Task: estimate the DD-PBE0 on HSE06 geometries result for N on O's site in monoclinic ZrO2 (P21/c) (charge 0, spin 1/2, on the O site with 3 Zr at a mean 2.09 Å, about C1 symmetry, nucleus: Zr with 6 O at 2.07 to 2.28 Å and 1 N at 2.12 Å, 2.12 Å from the atom with the most spin) (remark: this charge is never the stable one; the isotropic part is numerically unsure by about 3 MHz; the isotropic part lacks core polarization).
Answer: isotropic hyperfine parameter a for zirconium-91 13.1 MHz